Calculated properties

compound  space group  theory  result
triclinic AlGaNa$_{2}$S$_{3}$Te  P1  r2SCAN meta-GGA  crystallographic density D$_{x}$ 3.042 g/cm³; average nearest-neighbour interatomic distance 2.428 angstrom; a-axis length 6.376 angstrom; cell length b 6.434 angstrom; cell parameter along the c axis 6.624 angstrom; mean interatomic distance between aluminum and its 3 nearest neighbouring atoms 2.255 angstrom
monoclinic Ag$_{2}$PbS$_{2}$Se$_{2}$Sn  C2  r2SCAN meta-GGA  crystallographic density D$_{x}$ 6.053 g/cm³; average nearest-neighbour interatomic distance 2.526 angstrom; a-axis length 10.77 angstrom; cell length b 7.283 angstrom; cell parameter along the c axis 6.939 angstrom; lattice parameter β (conventional cell) 129.7 °
orthorhombic Mg$_{3}$N$_{2}$Sb$_{2}$Sr$_{3}$  Fmmm  r2SCAN meta-GGA  crystallographic density D$_{x}$ 4.530 g/cm³; average nearest-neighbour interatomic distance 2.546 angstrom; a-axis length 8.790 angstrom; cell length b 9.707 angstrom; cell parameter along the c axis 10.44 angstrom; mean interatomic distance between strontium and its 2 nearest neighbouring atoms 2.621 angstrom
hexagonal C$_{2}$Mg$_{4}$SbSn  P$\bar{6}$m2  r2SCAN meta-GGA  crystallographic density D$_{x}$ 4.157 g/cm³; average nearest-neighbour interatomic distance 2.481 angstrom; a-axis length 3.293 angstrom; cell parameter along the c axis 15.38 angstrom; average distance from the Mg site to its 3 nearest neighbors 2.224 angstrom
tetragonal CCuLa$_{2}$Ru  P4/mmm  r2SCAN meta-GGA  crystallographic density D$_{x}$ 6.948 g/cm³; average nearest-neighbour interatomic distance 2.490 angstrom; a-axis length 5.293 angstrom; cell parameter along the c axis 3.877 angstrom; average distance from the Ru site to its 2 nearest neighbors 1.938 angstrom
orthorhombic BrHTl  Immm  DFT (PBEsol)  crystallographic density D$_{x}$ 5.123 g/cm³; average nearest-neighbour interatomic distance 2.291 angstrom; a-axis length 4.529 angstrom; cell length b 4.629 angstrom; average distance from the Tl site to its 7 nearest neighbors 3.237 angstrom
monoclinic CSi$_{6}$Sn$_{3}$  Cm  r2SCAN meta-GGA  crystallographic density D$_{x}$ 4.099 g/cm³; average nearest-neighbour interatomic distance 2.258 angstrom; a-axis length 13.07 angstrom; cell length b 3.942 angstrom; cell parameter along the c axis 9.662 angstrom; lattice parameter β (conventional cell) 119.1 °
trigonal Au$_{2}$Cd$_{3}$  P$\bar{3}$m1  r2SCAN meta-GGA  crystallographic density D$_{x}$ 11.44 g/cm³; average nearest-neighbour interatomic distance 2.780 angstrom; a-axis length 4.641 angstrom; cell parameter along the c axis 5.691 angstrom; average distance from the Au site to its 11 nearest neighbors 2.963 angstrom
V5Pt  Cmmm  r2SCAN meta-GGA  crystallographic density D$_{x}$ 9.286 g/cm³; average nearest-neighbour interatomic distance 2.558 angstrom; a-axis length 4.227 angstrom; cell length b 9.019 angstrom; cell parameter along the c axis 4.219 angstrom; average distance from the Pt site to its 8 nearest neighbors 2.618 angstrom
tetragonal ordered Mg$_{0.5}$Zn$_{0.5}$Se  I$\bar{4}$2d  DFT (PBEsol)  crystallographic density D$_{x}$ 4.245 g/cm³; average nearest-neighbour interatomic distance 2.477 angstrom; a-axis length 5.805 angstrom; cell parameter along the c axis 11.50 angstrom; average distance from the Mg site to its 4 nearest neighbors 2.567 angstrom
tetragonal Li$_{4}$Rb$_{4}$SeTe$_{3}$  I4mm  HSE06 hybrid DFT  crystallographic density D$_{x}$ 3.701 g/cm³; average nearest-neighbour interatomic distance 3.025 angstrom; a-axis length 6.888 angstrom; cell parameter along the c axis 15.72 angstrom; mean interatomic distance between tellurium and its 4 nearest neighbouring atoms 2.884 angstrom; mean interatomic distance between selenium and its 4 nearest neighbouring atoms 2.673 angstrom
monoclinic MoNb$_{2}$S$_{6}$  Cm  r²SCAN+D3(BJ)  crystallographic density D$_{x}$ 4.656 g/cm³; average nearest-neighbour interatomic distance 2.432 angstrom; a-axis length 12.25 angstrom; cell length b 3.277 angstrom; cell parameter along the c axis 9.689 angstrom; lattice parameter β (conventional cell) 119.6 °
cubic CGd$_{3}$Sc  Pm$\bar{3}$m  DFT (PBEsol)  crystallographic density D$_{x}$ 7.134 g/cm³; average nearest-neighbour interatomic distance 2.693 angstrom; a-axis length 4.974 angstrom; average distance from the C site to its 6 nearest neighbors 2.487 angstrom
trigonal ordered MoS$_{0.5}$Se$_{1.5}$  P$\bar{3}$m1  r²SCAN+rVV10  crystallographic density D$_{x}$ 6.385 g/cm³; average nearest-neighbour interatomic distance 2.493 angstrom; a-axis length 6.533 angstrom; cell parameter along the c axis 6.486 angstrom; average distance from the Mo site to its 6 nearest neighbors 2.514 angstrom
tetragonal AlAu$_{4}$Mg$_{3}$  P4/mmm  r2SCAN meta-GGA  crystallographic density D$_{x}$ 10.78 g/cm³; average nearest-neighbour interatomic distance 2.789 angstrom; a-axis length 3.212 angstrom; cell parameter along the c axis 13.26 angstrom; average first-shell bond length around the Au site 2.924 angstrom
orthorhombic Ag$_{4}$YZr  Cmmm  r2SCAN meta-GGA  crystallographic density D$_{x}$ 8.470 g/cm³; average nearest-neighbour interatomic distance 2.946 angstrom; a-axis length 5.156 angstrom; cell length b 9.042 angstrom; cell parameter along the c axis 5.144 angstrom; average distance from the Zr site to its 10 nearest neighbors 2.991 angstrom